Computed values

Crystal & Space group & Theory & Result \\
\hline
U₂(PO₄)₃ & Cc, #9 & r2SCAN+U & electron effective mass m* parallel to the reciprocal axis a* 3.9 m_0; electron mass parallel to the c-axis 4.2 m_0; effective mass of electrons along the crystallographic b axis 4.3 m_0 \\
K2Sc2As2O & I4/mmm & DFT-r2SCAN & effective mass of electrons in the (001) plane 0.21 m_0 \\
C₄₀H₂₈MnN₂O₆ & P1̄, #2 & r2SCAN+rVV10 & effective electron mass along a direction 8° from [010] 1.2 m_0; CB effective mass me* at 11° from the a* direction 3.6 m_0; me* (7° from c*) 7.4 m_0 \\
Cs₂CeIn₂As₄ & C2/m, #12 & r2SCAN+rVV10 & effective mass of electrons along the crystallographic b axis 12 m_0 \\